First-principles data

Task: estimate the r2SCAN + Boltzmann transport result for delta-Ni5Ga3 (cell chosen so that a < b) (remark: this method missed its lab check).
Answer: electron mean free path at 295 K, as ρλ over the phonon-limited resistivity (along a) 9.72 nm, electron mean free path at 295 K, as ρλ over the phonon-limited resistivity (along b) 9.98 nm, electron mean free path at 295 K, as ρλ over the phonon-limited resistivity (along c) 9.69 nm, current-weighted electron mean free path at 295 K (along a) 11.0 nm, current-weighted electron mean free path at 295 K (along b) 11.2 nm and current-weighted electron mean free path at 295 K (along c) 10.6 nm